DFT results

surface reaction MoOCl3(ads) + Si(CH3)3(ads) → MoOCl2(ads) + SiCl(CH3)3(ads) on Mo(110) by optB88-vdW//rev-vdW-DF2 (remark: the same calculation in rev-vdW-DF2 missed its lab check; only an estimate, as no saddle converged) → barrier height from the separately adsorbed reactants 1.87 eV
reaction Rh(acac)* + O* → Rh(CH3C(O)CHC(CH2)O)* + OH* on Rh(111), acac: acetylacetonate by rev-vdW-DF2 (remark: this method missed its lab check; the barrier may be too low, as DFT didn't follow the whole path) → barrier height from the separately adsorbed reactants 1.00 eV
elementary step CH3CH2OH* + F* → CH3CH2O* + HF* on Ru(0001) by RPBE//rev-vdW-DF2 (remark: a lower minimum lies just before the saddle) → barrier height from the separately adsorbed reactants 0.15 eV
hydrogen abstraction from N2H4* by acac*, yielding NH2NH* and Hacac*, on Ir(211), Hacac: acetylacetone (enol), acac: acetylacetonate by RPBE//rev-vdW-DF2 → barrier height from the separately adsorbed reactants 0.95 eV
Si2H6* + F* -> SiH3SiH2* + HF* step on the Si-terminated tetragonal MoSi2(112) slab by rev-vdW-DF2 (remark: this method missed its lab check; a lower path, on which other bonds change too, may exist) → barrier height from the separately adsorbed reactants 1.86 eV